Simulation summary

Within r2SCAN+rVV10, a surface Al atom (bonded to 4 O, and to N of the adsorbate; 1.7 Å below the adsorbate-free surface's top heavy atom) beside intact adsorbed Zr(NEtMe)4 on amorphous Al2O3 with a surface OH density of 7.2 nm⁻² (coverage 0.45 per nm²) (remark: one small patch, and a learned potential made the glass; the surface is metastable, as it has a lower form; at best metastable, as a reacted form is lower; a bond of the surface opens) is found to have a smallest bond length d(Al–O) of 1.83 Å, a length of the longest aluminum–oxygen bond of 1.97 Å and an interatomic distance of the Al-N bond (substrate to adsorbate) of 1.96 Å.